low quartz (silicon(IV) oxide), arsenic at the silicon position adjacent to an oxygen vacancy, charge 0, spin 1/2, about C1 symmetry, nucleus: O with 1 Si at 1.60 Å and 1 As at 1.78 Å, 4.56 Å from the atom with the most spin by HSE06 => ¹⁷O principal hyperfine coupling constant (smallest in magnitude) -83.3 MHz, ¹⁷O HFC principal value Aii (second largest in magnitude) -83.5 MHz, ¹⁷O principal hyperfine coupling constant (largest in magnitude) -119 MHz, core correction A1c to the ¹⁷O Fermi-contact hyperfine coupling 8.26 MHz
F⁻ production by DEA to gas-phase PHF2 with PHF as the neutral fragment by PBE0-D3(BJ)//ωB97X-D3(BJ) (remark: not checked against measurements) => Eth (thermochemical, 0 K) 1.80 eV